DFT results

orthorhombic tin tetraborate [No. 31], O_i by hybrid DFT (HSE06) => (+1/0) donor level above the valence band 0.26 eV, (+1/0) donor level below the conduction band 4.54 eV, (0/-2) transition level above the valence band 2.56 eV, (0/-2) transition level below the conduction band 2.23 eV
monoclinic As4 Ca3 Ge2 [No. 14], C_As, at (0.03, 0.69, 0.22) on a 4e lattice site by hybrid DFT (HSE06) => (0/-1) acceptor level above the valence band 0.03 eV, (0/-1) acceptor level below the conduction band 1.19 eV